First-principles data

B4SbAs3 [P-43m] by B1WC => calculated band-gap energy 1.70 eV
lithium scandium niobium oxide (LiSc₂NbO₆) [R3] by MS2 (remark: doubtful: it includes the strain energy of another functional's geometry) => formation enthalpy -3.12 eV per atom
Ti4Co3IrBi4 [P-43m] by DFT (PBEsol) => formation enthalpy -0.38 eV per atom
KO₃I [P2₁/m] by DFT (PBEsol) (remark: without LO-TO splitting) => highest Γ-point phonon frequency 773 1/cm
As [R-3m] by DFT-LDA => electron band mass 0.42 m0
intermetallic LaCu₄Sn₂ [I4/mcm] by DFT (PBEsol) => theoretical density 8.420 g/cm³, ⟨d_NN⟩ 2.612 Å, lattice parameter a 8.067 Å, lattice parameter c 7.643 Å, mean distance between the lanthanum site and the 18 closest atoms 3.440 Å
InAuGeSe₂S₂ [C2], [100] axis strained uniaxially by +1.6% by GLLB-SC => electron band mass 0.16 m0
zinc-blende SiGe, [001] axis strained uniaxially by -1% by rSCAN => calculated band-gap energy 0.62 eV [measured: Si0.5Ge0.5 (alloy, amorphous): optical gap 1.45 eV (film, hydrogenated a-Si,Ge:H, about 50 at.% Ge, glow discharge, Tauc plot)]